Relaxed structures from a DFT study of the step SiH2Cl2(g) → SiHCl2* + H* (at an adatom and the nearest rest atom (bare Si and bare Si)) on clean Si(111)-2×2 with adatoms

They can include metastable forms, forms that only their symmetry keeps from distorting, and reference structures, such as a clean host or a free molecule. Many lattices were held, and may come from another functional. Learned potentials proposed many of the starting structures, and made any amorphous part.

A slab (2 Cl, 14 H and 100 Si atoms), relaxed in r2SCAN+rVV10 with the first 36 atoms held:
116
Lattice="13.3149 0 0 6.6575 11.5311 0 0 0 26" pbc="T T F"
H 0 0 4.75
H 6.657 0 4.75
H 3.329 1.922 4.75
H 9.986 1.922 4.75
H 6.658 3.844 4.75
H 13.315 3.844 4.75
H 3.329 5.766 4.75
H 9.986 5.766 4.75
H 6.657 7.687 4.75
H 13.315 7.687 4.75
H 9.986 9.609 4.75
H 16.644 9.609 4.75
Si 0 0 6.24
Si 6.657 0 6.24
Si 3.329 1.922 6.24
Si 9.986 1.922 6.24
Si 6.658 3.844 6.24
Si 13.315 3.844 6.24
Si 3.329 5.766 6.24
Si 9.986 5.766 6.24
Si 6.657 7.687 6.24
Si 13.315 7.687 6.24
Si 9.986 9.609 6.24
Si 16.644 9.609 6.24
Si 2.219 0 7.025
Si 8.877 0 7.025
Si 5.548 1.922 7.025
Si 12.205 1.922 7.025
Si 2.219 3.844 7.025
Si 8.877 3.844 7.025
Si 5.548 5.766 7.025
Si 12.205 5.766 7.025
Si 8.877 7.687 7.025
Si 15.534 7.687 7.025
Si 5.548 9.609 7.025
Si 12.205 9.609 7.025
Si 5.543 1.922 9.333
Si 12.208 5.77 9.334
Si 5.55 9.604 9.334
Si 2.213 0.005 9.388
Si 12.208 1.922 9.386
Si 8.876 3.85 9.386
Si 15.528 3.838 9.388
Si 5.556 5.768 9.388
Si 8.874 7.682 9.389
Si 15.531 7.692 9.389
Si 12.213 9.607 9.388
Si 15.533 11.525 9.385
Si 4.449 0.019 10.14
Si 7.734 1.922 10.129
Si 4.45 3.824 10.14
Si 11.114 3.875 10.138
Si 14.4 5.765 10.149
Si 4.45 7.708 10.149
Si 11.108 7.666 10.148
Si 7.742 9.608 10.15
Si 17.772 11.499 10.137
Si 14.42 1.922 10.205
Si 7.769 5.765 10.207
Si 14.426 9.61 10.205
Si 4.479 0.058 12.494
Si 7.71 1.923 12.468
Si 4.48 3.788 12.495
Si 11.131 3.906 12.479
Si 14.343 5.758 12.506
Si 11.13 7.614 12.505
Si 17.787 7.761 12.506
Si 7.686 9.617 12.507
Si 17.789 11.468 12.477
Si 14.405 1.923 12.58
Si 7.775 5.775 12.583
Si 14.433 9.601 12.58
Si 9.994 1.921 12.898
Si 16.641 5.77 12.927
Si 9.984 9.605 12.927
Si 13.308 0.009 13.419
Si 3.312 1.923 13.361
Si 6.675 3.849 13.379
Si 13.307 3.835 13.421
Si 9.982 5.755 13.419
Si 6.659 7.683 13.41
Si 13.317 7.693 13.407
Si 16.638 9.62 13.418
Si 13.332 11.526 13.376
Si 9.989 1.924 15.133
Si 16.631 5.779 15.203
Si 9.969 9.597 15.203
Si 6.68 0.02 15.772
Si 3.339 1.924 15.754
Si 6.683 3.826 15.777
Si 13.201 3.945 15.828
Si 10.126 5.741 15.824
Si 13.239 7.55 15.812
Si 6.583 7.825 15.817
Si 16.78 9.637 15.824
Si 19.858 11.433 15.826
Si 15.549 3.969 16.334
Si 5.425 5.787 16.335
Si 15.586 7.612 16.321
Si 8.93 7.763 16.324
Si 12.081 9.587 16.331
Si 8.891 11.408 16.333
Si 9.006 0.171 16.378
Si 12.002 1.922 16.379
Si 9.01 3.676 16.378
Si 5.547 1.923 16.517
Si 12.2 5.764 16.931
Si 18.855 9.615 16.927
Si 16.633 5.778 17.613
Si 9.977 9.598 17.612
Si 9.991 1.924 17.79
H 5.531 1.919 18.01
Si 9.868 2.073 20.124
Cl 7.963 2.693 20.593
Cl 11.216 3.477 20.766
H 10.118 0.828 20.882

A slab (2 Cl, 14 H and 100 Si atoms), relaxed in rev-vdW-DF2 with the first 36 atoms held:
116
Lattice="13.3149 0 0 6.6575 11.5311 0 0 0 26" pbc="T T F"
H 0 0 4.75
H 6.657 0 4.75
H 3.329 1.922 4.75
H 9.986 1.922 4.75
H 6.658 3.844 4.75
H 13.315 3.844 4.75
H 3.329 5.766 4.75
H 9.986 5.766 4.75
H 6.657 7.687 4.75
H 13.315 7.687 4.75
H 9.986 9.609 4.75
H 16.644 9.609 4.75
Si 0 0 6.24
Si 6.657 0 6.24
Si 3.329 1.922 6.24
Si 9.986 1.922 6.24
Si 6.658 3.844 6.24
Si 13.315 3.844 6.24
Si 3.329 5.766 6.24
Si 9.986 5.766 6.24
Si 6.657 7.687 6.24
Si 13.315 7.687 6.24
Si 9.986 9.609 6.24
Si 16.644 9.609 6.24
Si 2.219 0 7.025
Si 8.877 0 7.025
Si 5.548 1.922 7.025
Si 12.205 1.922 7.025
Si 2.219 3.844 7.025
Si 8.877 3.844 7.025
Si 5.548 5.766 7.025
Si 12.205 5.766 7.025
Si 8.877 7.687 7.025
Si 15.534 7.687 7.025
Si 5.548 9.609 7.025
Si 12.205 9.609 7.025
Si 5.542 1.922 9.34
Si 12.209 5.771 9.34
Si 5.551 9.603 9.34
Si 2.212 0.005 9.398
Si 12.208 1.922 9.395
Si 8.876 3.85 9.395
Si 15.528 3.838 9.398
Si 5.556 5.768 9.398
Si 8.874 7.682 9.399
Si 15.531 7.692 9.399
Si 12.213 9.607 9.398
Si 15.534 11.525 9.395
Si 7.732 1.922 10.145
Si 4.449 0.02 10.159
Si 14.419 1.922 10.226
Si 4.45 3.824 10.159
Si 11.116 3.877 10.153
Si 7.769 5.765 10.228
Si 14.4 5.765 10.168
Si 4.451 7.709 10.168
Si 11.109 7.666 10.167
Si 7.742 9.608 10.168
Si 14.427 9.609 10.227
Si 17.773 11.497 10.152
Si 4.481 0.061 12.523
Si 7.705 1.923 12.492
Si 4.483 3.784 12.523
Si 11.135 3.912 12.502
Si 14.337 5.757 12.535
Si 11.134 7.609 12.532
Si 17.79 7.767 12.534
Si 7.68 9.617 12.534
Si 17.793 11.462 12.5
Si 14.402 1.924 12.611
Si 7.776 5.776 12.614
Si 14.434 9.6 12.612
Si 9.996 1.92 12.909
Si 16.64 5.771 12.947
Si 9.984 9.604 12.948
Si 3.311 1.923 13.401
Si 6.677 3.849 13.419
Si 13.333 11.526 13.416
Si 13.306 0.009 13.461
Si 13.305 3.836 13.465
Si 9.983 5.754 13.461
Si 6.658 7.683 13.452
Si 13.317 7.693 13.45
Si 16.64 9.622 13.461
Si 9.99 1.925 15.154
Si 16.629 5.782 15.241
Si 9.968 9.597 15.242
Si 6.682 0.018 15.821
Si 3.337 1.925 15.8
Si 6.686 3.827 15.824
Si 13.193 3.954 15.88
Si 10.138 5.741 15.874
Si 13.233 7.539 15.862
Si 6.577 7.836 15.866
Si 16.792 9.639 15.874
Si 19.85 11.425 15.875
Si 9.011 0.172 16.423
Si 12.002 1.922 16.422
Si 9.015 3.675 16.423
Si 15.544 3.97 16.382
Si 5.426 5.79 16.382
Si 15.584 7.618 16.366
Si 8.927 7.759 16.37
Si 12.083 9.584 16.379
Si 8.886 11.409 16.381
Si 5.547 1.923 16.575
Si 12.199 5.765 17.034
Si 18.856 9.615 17.029
Si 16.631 5.782 17.693
Si 9.975 9.596 17.693
Si 9.994 1.924 17.855
H 5.533 1.921 18.081
Si 9.86 2.083 20.197
Cl 7.916 2.653 20.655
Cl 11.167 3.558 20.829
H 10.152 0.851 20.986

A slab (2 Cl, 14 H and 100 Si atoms), relaxed in PBEsol with the first 36 atoms held:
116
Lattice="13.3149 0 0 6.6575 11.5311 0 0 0 26" pbc="T T F"
H 0 0 4.75
H 6.657 0 4.75
H 3.329 1.922 4.75
H 9.986 1.922 4.75
H 6.658 3.844 4.75
H 13.315 3.844 4.75
H 3.329 5.766 4.75
H 9.986 5.766 4.75
H 6.657 7.687 4.75
H 13.315 7.687 4.75
H 9.986 9.609 4.75
H 16.644 9.609 4.75
Si 0 0 6.24
Si 6.657 0 6.24
Si 3.329 1.922 6.24
Si 9.986 1.922 6.24
Si 6.658 3.844 6.24
Si 13.315 3.844 6.24
Si 3.329 5.766 6.24
Si 9.986 5.766 6.24
Si 6.657 7.687 6.24
Si 13.315 7.687 6.24
Si 9.986 9.609 6.24
Si 16.644 9.609 6.24
Si 2.219 0 7.025
Si 8.877 0 7.025
Si 5.548 1.922 7.025
Si 12.205 1.922 7.025
Si 2.219 3.844 7.025
Si 8.877 3.844 7.025
Si 5.548 5.766 7.025
Si 12.205 5.766 7.025
Si 8.877 7.687 7.025
Si 15.534 7.687 7.025
Si 5.548 9.609 7.025
Si 12.205 9.609 7.025
Si 5.543 1.922 9.33
Si 12.209 5.771 9.331
Si 5.551 9.604 9.331
Si 2.213 0.005 9.389
Si 12.208 1.922 9.386
Si 8.876 3.85 9.386
Si 15.528 3.838 9.389
Si 5.556 5.768 9.388
Si 8.874 7.683 9.39
Si 15.531 7.692 9.389
Si 12.213 9.607 9.388
Si 15.534 11.526 9.386
Si 4.45 0.02 10.14
Si 7.732 1.922 10.128
Si 4.451 3.824 10.14
Si 11.116 3.878 10.136
Si 14.399 5.766 10.15
Si 4.451 7.71 10.149
Si 11.109 7.665 10.148
Si 7.741 9.609 10.15
Si 17.773 11.498 10.136
Si 14.419 1.922 10.206
Si 7.769 5.765 10.208
Si 14.427 9.61 10.206
Si 4.483 0.064 12.496
Si 7.701 1.924 12.467
Si 4.484 3.782 12.496
Si 11.136 3.916 12.477
Si 14.334 5.759 12.508
Si 11.135 7.605 12.506
Si 17.791 7.77 12.507
Si 7.676 9.619 12.508
Si 17.794 11.46 12.477
Si 14.403 1.924 12.581
Si 7.776 5.777 12.583
Si 14.433 9.601 12.581
Si 9.996 1.923 12.855
Si 16.64 5.772 12.89
Si 9.983 9.603 12.888
Si 13.308 0.013 13.429
Si 3.308 1.923 13.367
Si 13.308 3.834 13.43
Si 6.677 3.853 13.385
Si 9.979 5.755 13.428
Si 6.66 7.681 13.418
Si 13.319 7.697 13.416
Si 16.636 9.622 13.428
Si 13.334 11.525 13.384
Si 9.989 1.926 15.097
Si 16.627 5.784 15.175
Si 9.967 9.601 15.173
Si 6.685 0.017 15.776
Si 3.334 1.926 15.756
Si 6.685 3.83 15.778
Si 13.193 3.953 15.831
Si 10.136 5.744 15.828
Si 13.234 7.541 15.815
Si 6.578 7.836 15.817
Si 16.79 9.639 15.827
Si 19.849 11.428 15.83
Si 15.546 3.977 16.318
Si 5.419 5.793 16.317
Si 15.586 7.615 16.305
Si 8.93 7.766 16.305
Si 12.076 9.584 16.315
Si 8.887 11.404 16.317
Si 9.016 0.177 16.364
Si 11.995 1.925 16.364
Si 9.017 3.674 16.364
Si 5.547 1.923 16.514
Si 12.2 5.765 16.963
Si 18.856 9.615 16.96
Si 16.63 5.783 17.606
Si 9.973 9.595 17.604
Si 9.991 1.926 17.789
H 5.535 1.922 18.02
Si 9.895 1.967 20.137
Cl 7.918 2.129 20.701
H 10.448 0.76 20.825
Cl 10.93 3.603 20.831
